Calculated properties

orthorhombic Sc6MgIr5 (space group Immm) by r2SCAN => optical reflectivity R at 450 nm 36 %, optical reflectivity R at 550 nm 44 %, optical reflectivity R at 633 nm 57 %, optical reflectivity R at 650 nm 60 %
Sc3O3Se (space group R-3) by HSE06 => calculated minimum direct energy gap 1.38 eV, calculated band-gap energy (incl. SOC) 0.70 eV
tetragonal RuIr4Ga5 (space group P4/mmm) by r2SCAN (remark: metallic, and in good metals electrons carry most of the heat) => Pugh's ratio B/G 2.60, longitudinal sound velocity 5.00 km/s, transverse sound velocity 2.52 km/s, average sound velocity 2.83 km/s, Debye temperature θD 351 K, lower limit of lattice thermal conductivity 0.97 W/m-K
triclinic NaCu(IO3)3 (space group P-1) by r2SCAN => C24 8.9 GPa, C25 5.5 GPa, C26 -2.7 GPa, C34 1.6 GPa, C35 -5.9 GPa, C36 -2.0 GPa